Computed values

| compound | symmetry | case | theory | remark | result |
|---|---|---|---|---|---|
| Ag2AuGaF6 | C2/m, no. 12 | neutral F vacancy (V_F) (2-fold site), 30-atom supercell, referenced to the pure elements | r²SCAN+D3(BJ) | - | E_f 4.10 eV |
| HfTi2C2 | R-3m | (11-20) surface, 9.4 Å film | hybrid DFT (HSE06) | - | work function Φ 3.21 eV |
| SnSi5C4Ge2 | Pmm2, no. 25 | - | rMS-RPBEl | - | density of states within about 0.4 eV of the Fermi energy 0.113 states/eV per atom |
| Ti4TaRu5(101) slab | P4/mmm, no. 123 | film thickness 12.0 Å | DFT (r2SCAN) | doubtful | density of states within about 0.2 eV of the Fermi energy 0.540 states/eV per atom |
| Au5Ag2Cu | I4/mmm, no. 139 | - | PET-OMAD-S (machine-learned potential) | without LO-TO splitting | ω_max(Γ) 160 cm^-1 |
| SrCa6Mg2 | P4/mmm, no. 123 | neutral Sr vacancy (V_Sr), simulation box of 36 atoms | DFT (r2SCAN) | - | mean radial displacement of the defect's first coordination shell (positive outward) 0.068 Å; maximum host-atom displacement Δr_max 0.136 Å |
| ScOF | Fddd, no. 70 | Mg atom occupying a Sc lattice site (Mg_Sc), on 1 of 8 sublattice sites | r²SCAN+D3(BJ) | - | energy of substitution 5.35 eV |
| Sr3Ti2AlO9 | P-3m1, no. 164 | W atom occupying a Ti lattice site (W_Ti), on 1 of 6 sublattice sites | DFT (r2SCAN) | - | density of states within about 0.4 eV of the Fermi energy 0.254 states/eV per atom |